At the HSE06 level, YScGa2O4Se2 (space group I4mm) (remark: doubtful: it includes the strain energy of another functional's geometry) shows a ΔE_mix vs. P4mm YGaO2Se and P4mm ScGaO2Se of -0.765 meV per atom.